Calculated properties

Calculations on Ti at the Ru/TiN coincidence phase boundary, (0001) plane of Ru against the N-terminated (111) plane of TiN (most stable site, solute coverage 1 atom per 1.01 nm², 16:13 coincidence cell, 13.9° rotation, TiN strained 0.3% and 0.3%) with r²SCAN (remark: an idealized interface, with no sites tried inside the TiN) yield a shortest Ti-N distance from the solute of 2.06 Å, a shortest Ti-Ru distance from the solute of 2.66 Å, a Bader charge of the Ti solute of 1.65 e and a Voronoi volume of the Ti solute of 12.3 Å³.